Computed values

compound & space group & case & theory & remark & result \\
\hline
AlCa$_3$O & Pm$\bar{3}$m & - & HSE06 hybrid DFT & - & electronic DOS in a window of about ±0.4 eV centered on the Fermi energy 0.453 states/eV per atom \\
trigonal In3TeSeS & P3m1 & - & HSE06 hybrid DFT & doubtful & electronic DOS in a window of about ±0.2 eV centered on the Fermi energy 0.402 states/eV per atom \\
Bi$_2$Au$_3$Rb$_2$Cs & R$\bar{3}$m & - & rev-vdW-DF2 & - & E$_f$ -0.4 eV/atom \\
Pb3Sn2S4Se & R3m & -1.6% biaxial strain in the (0001) plane & r2SCAN meta-GGA & - & minimum optical phonon frequency ω$_{min}$ at the Γ point (imaginary modes negative) -40.18 cm⁻¹ \\
MnNiPdO6 & P312 & - & optB86b-vdW+U & - & CBM effective mass 1.66 mₑ \\
CuRh$_2$Si & P4/mmm & - & MACE-MPA-0 (machine-learned potential) & without LO-TO splitting & highest optical phonon frequency at Γ 321 cm⁻¹ \\
CdZn6S7 & R3m & - & GGA-PBEsol & - & atomic volume 20 Å³/atom \\
ordered Ge$_{0.6}$Si$_{0.4}$ & R$\bar{3}$m & +1.5% isotropic strain within the (0001) plane & PET-OMAD-S (machine-learned potential) & - & atomic volume 22 Å³/atom \\